formula  space group  method  remark  result
cubic SrIrSi  P213  r²SCAN  -  strontium electric field gradient (Vzz) -1.44 ×10²¹ V/m²; Sr-site field-gradient asymmetry parameter 0.00; Sr quadrupolar coupling constant CQ (absolute value) 10.6 MHz; highest nuclear quadrupole resonance frequency of strontium 1.77 MHz; silicon electric field gradient (Vzz) 5.16 ×10²¹ V/m²; Si-site field-gradient asymmetry parameter 0.00
monoclinic Rb3PaU2As6  C2/m  r²SCAN+rVV10  -  formation energy per atom -0.9 eV/atom
tetragonal Hf2CuAu  P4mm  r²SCAN  -  400–700 nm absorption cross section per volume of a sphere in water in the small-particle limit 10 μm²/μm³; 700–1350 nm absorption cross section per volume of a sphere in water in the small-particle limit 4.9 μm²/μm³
monoclinic HoCrO4Br  C2/m  r²SCAN shifted to the HSE06 gap  4f levels left out  computed absorption onset energy minus bandgap 0.26 eV; direct absorption edge (α = 10 μm⁻¹) 2.48 eV; α_dir(589 nm) 0.94 per μm; ideal solar cell efficiency η (thickness L = 0.5 μm, direct absorption) 20.6 %
rhombohedral ordered Mg0.5Zn0.5Te0.5Se0.5  R3m  GW (G0W0@r²SCAN)  -  computed direct gap Eg^dir 3.09 eV; QP renormalization factor Z_VBM 0.79; quasiparticle weight at the conduction band minimum 0.81; computed band gap with SOC 2.83 eV; computed minimum direct band gap with spin-orbit coupling 2.83 eV
Al2CrO5  C2/c  r²SCAN+U shifted to the HSE06 gap  -  refractive index at 589 nm for light polarized along b 2.34; refractive index (589 nm, 23° from c) 2.34; index of refraction at 44° to the a-axis for a wavelength of 589 nm 2.73
orthorhombic BaNiUS3  Cmcm  r²SCAN  -  Ni–S nearest-neighbor distance 2.29 angstrom; U–S nearest-neighbor distance 2.68 angstrom; Ba–S nearest-neighbor distance 3.13 angstrom
orthorhombic C3H7CoNO7  P212121  r²SCAN+U+rVV10 shifted to the HSE06 gap  -  index of refraction along a at a wavelength of 589 nm 1.60; refractive index at 589 nm for light polarized along b 1.60; refractive index nc at 589 nm 1.56